{"formula": "AgCl (100) surface", "case": "top Ag atom (originally bonded to 4 Cl) carrying 1 CF3COO (the surface has 1 Cl fewer), surface area of 1.81 nm² per cell", "xc": "r²SCAN+rVV10", "remark": "the whole slab distorted, so it may not be the real surface", "Bader atomic charge of Ag [e]": 0.60, "total Bader charge on the ligands [e]": -0.79, "outward displacement of the Ag atom [angstrom]": -0.04, "shortest bond length between the Ag atom and the surface [angstrom]": 2.51, "remaining back-bond count of the Ag atom to the surface": 3}
{"formula": "zincblende cadmium sulfide", "case": "silver dopant on a cadmium site", "xc": "DFT-r2SCAN", "Q_Bader(Ag), q = -1 [e]": 0.41}
{"formula": "gallium arsenide", "case": "silver dopant on a gallium site", "xc": "DFT-r2SCAN", "remark": "this charge state isn't settled", "Q_Bader(Ag), q = 0 [e]": 0.10}
{"formula": "sinoite (disilicon dinitride oxide)", "case": "interstitial silver", "xc": "DFT-r2SCAN", "Q_Bader(Ag), q = +1 [e]": 0.62, "Q_Bader(Ag), q = -1 [e]": -0.30}
{"formula": "diamond cubic Si", "sg": "Fd-3m", "case": "Ag on Si's site", "xc": "DFT-r2SCAN", "remark": "may be far off, from a poor partition", "Q_Bader(Ag), q = +1 [e]": -0.44, "Q_Bader(Ag), q = 0 [e]": -0.53}
{"formula": "3C-silicon carbide", "sg": "F-43m", "case": "silver dopant on a silicon site", "xc": "DFT-r2SCAN", "Q_Bader(Ag), q = 0 [e]": 0.44, "Q_Bader(Ag), q = -1 [e]": 0.39}
{"formula": "h-boron nitride", "sg": "P63/mmc", "case": "interstitial silver", "xc": "r²SCAN+rVV10", "Q_Bader(Ag), q = +1 [e]": 0.59, "Q_Bader(Ag), q = 0 [e]": 0.12, "Q_Bader(Ag), q = -1 [e]": -0.11}
{"formula": "rutile (titanium dioxide)", "case": "interstitial silver", "xc": "DFT-r2SCAN", "Q_Bader(Ag), q = +3 [e]": 1.15}